Calculated properties

Cs2RbSbF6 (Fm-3m) | SOGGA | energy of formation -2.59 eV per atom
LuGaAl2S6 (R3m) | PBEsol | energy of formation -1.20 eV per atom
W4Nb7Mo (I4/mmm), with the lattice vectors of Ta4Nb7Mo | SevenNet-l3i5 (machine-learned potential) | lowest optical phonon at the zone centre (negative if imaginary) 60.99 cm⁻¹
Sr3AsIBr2 (P4/mmm) | HSE06 | mean electron mass 0.36 electron masses
CuAlSnS4 (I-4) | HSE06 (remark: without LO-TO splitting) | top optical phonon 432 cm⁻¹
barium zinc tungstate (Ba2ZnWO6) (I4/mmm), with the lattice vectors of Sr2ZnWO6 | HISS+SOC | computed band gap 5.18 eV
Cd2ZrO4 (Imma), on the lattice of Mg2ZrO4 | r2SCAN | lowest optical phonon at the zone centre (negative if imaginary) -72.12 cm⁻¹ | mean electronic relative permittivity 4.331 | long-wavelength refractive index (mean over directions) 2.081
RbScTe2 (P6_3/mmc) | PBEsol (remark: doubtful) | static permittivity 16.2
ZrAgZn2 (Fm-3m) | optB88-vdW | bulk modulus 110 GPa
In2SiS (I-42d) | MS2 | computed band gap 0.91 eV
CdZrO3 (Pnma) | optB88-vdW (remark: doubtful) | hole mass (harmonic mean over directions) 4.756 m_e
B2 MnRh, +1.6% biaxial strain parallel to (110) | PBEsol+DMFT | largest lasting moment of a d shell in the paramagnet 3.836 μB | largest instantaneous moment of a d shell 3.959 μB
TaRu5Si4 (P4/mmm), -0.75% biaxial strain parallel to (110) | r²SCAN+SOC | density of states within about 0.2 eV of the Fermi level 0.340 states/eV per atom | mean in-plane stress, positive in tension -3.053 GPa
NaLi2P (Fm-3m) | GW (G0W0 from HSE06) | computed smallest direct gap 3.894 eV
Pd2InHf (P4/mmm), with the lattice vectors of Pd2InAl | r2SCAN | density of states within about 0.2 eV of the Fermi level 0.585 states/eV per atom | mean Fermi velocity 5.279 10⁵ m/s
VRuAgAu (Pmmm) | PBEsol | longitudinal speed of sound in a polycrystal 4.890 km/s | transverse speed of sound in a polycrystal 2.475 km/s | elastic Debye temperature 335.6 K